Calculated properties

According to transition-state theory on ωB97M-V//r²SCAN+rVV10, the reaction SiH2Cl* + H* → SiH2* + HCl(g) (elimination from an adsorbed fragment; the group's Cl leaves with the other site's H, and its Si atom bonds to that site) at neighbouring atoms of two dimers in one row (Si-SiH2Cl and Si-H) on otherwise H-terminated Si(001)-(2×1) (2.36 nm² cell) (remark: not checked against measurements) has a log10 of the rate constant in s⁻¹ from the start of the path at 400 °C of -10.2, a log10 of the rate constant in s⁻¹ from the start of the path at 600 °C of -4.8, a log10 of the rate constant in s⁻¹ from the start of the path at 800 °C of -1.4 and a log10 of the rate constant in s⁻¹ from the start of the path at 1000 °C of 1.0.

At the transition-state theory on r²SCAN+rVV10 level, the reaction O-H* + SiH2I2 → O-SiHI2* + H2 (first ligand exchange) on hydroxylated α-cristobalite SiO2(101) (single silanols, 4.9 OH/nm²) (1.63 nm² cell) (remark: this method missed its lab check on barriers) shows a log10 k for the surface reaction of the adsorbed reactant (k in s⁻¹, 300 °C) of -0.1 and a log10 k for the surface reaction of the adsorbed reactant (k in s⁻¹, 400 °C) of 1.7.